First-principles data

| Crystal | Symmetry | Case | Theory | Remark | Result |
|---|---|---|---|---|---|
| monoclinic NbO<sub>8</sub>TaY<sub>2</sub> | P2 | - | DFT (PBEsol) | - | atomic volume 12.1 Å³ per atom |
| monoclinic AlGa<sub>3</sub>SeTe<sub>3</sub> | Cm | +1% (001) biaxial strain, out-of-plane dimension fixed | HSE06+D3 | - | mean nearest-neighbour distance 2.546 Å; shortest Ga–X distance (X in the first shell) 2.446 Å; largest Ga–ligand distance in the first coordination shell 2.658 Å |
| Pt4GeSe5 | R-3m | - | PET-OMat-S (machine-learned potential) | - | G<sub>VRH</sub> 29.29 GPa; E<sub>Hill</sub> 80.52 GPa; single-crystal elastic constant C11 152.1 GPa; single-crystal elastic constant C12 83.08 GPa; single-crystal elastic constant C13 95.92 GPa; single-crystal elastic constant C33 114.3 GPa |
| monoclinic Ag<sub>3</sub>Cd<sub>2</sub>O<sub>6</sub>Sb | C2/m | - | DFT (r2SCAN) | - | G<sub>VRH</sub> 26.03 GPa; E<sub>Hill</sub> 72.46 GPa; VRH Poisson's ratio 0.392; longitudinal wave speed c<sub>L</sub> in a polycrystal 4.556 km s⁻¹; polycrystalline shear wave velocity 1.920 km s⁻¹ |
| ZrNiSi2 | Cmcm | - | DFT (PBEsol) | - | lowest Γ-point phonon frequency excluding acoustic modes (imaginary reported as negative) 117.6 1/cm |
| cubic Cu<sub>6</sub>O<sub>8</sub>Zn | Fm-3m | - | DFT-LDA | - | DOS within ~0.4 eV of E<sub>F</sub> 0.472 states/eV per atom |
| Hf3Ni4Ge4 | Immm | - | rSCAN | doubtful: it includes the strain energy of another functional's geometry | enthalpy of formation -0.70 eV/atom |
| orthorhombic Cu<sub>4</sub>FeRu | Pmmm | - | PBEsol+DMFT | - | largest lasting magnetic moment of any d shell in the paramagnetic regime 2.390 μ_B; maximum equal-time d-shell moment 2.607 μ_B |
| monoclinic S<sub>5</sub>TaTe<sub>3</sub>W<sub>3</sub> | Pm | - | DFT-LDA | - | DOS within ~0.4 eV of E<sub>F</sub> 0.362 states/eV per atom |
| tetragonal Ga<sub>2</sub>S<sub>3</sub> | I4<sub>1</sub>md | uniaxial strain ε = -2% along [001] | PBEsol+D3 | - | hole effective mass m<sub>h</sub>* harmonically averaged over directions 0.683 m_0 |
| orthorhombic BaCuTe<sub>3</sub>Y | Cmcm | - | DFT (PBEsol) | - | enthalpy of formation -1.26 eV/atom |
| Cd2SnGeP4 | Fmm2 | - | hybrid DFT (HSE06) | - | calculated energy band gap 0.74 eV |
| K2Li4SbAs | Pmm2 | +2.25% biaxial strain in the (001) plane | DD-r2SCANH | - | calculated energy band gap 1.82 eV |
| BaPbHgO2Cl2 | Cm | - | DFT (r2SCAN) | - | D<sub>calc</sub> 6.508 g/cm3; mean nearest-neighbour distance 2.472 Å; length of lattice vector a 11.82 Å; b 4.075 Å; c lattice constant 8.026 Å; lattice parameter β (conventional cell) 121.2 deg |
| Au3VS3Te | R3m | - | DFT-LDA | - | atomic volume 24.2 Å³ per atom |
| trigonal MgPb<sub>3</sub>Se<sub>6</sub>Sn<sub>2</sub> | P3m1 | - | DFT (PBEsol) | - | enthalpy of formation -0.61 eV/atom |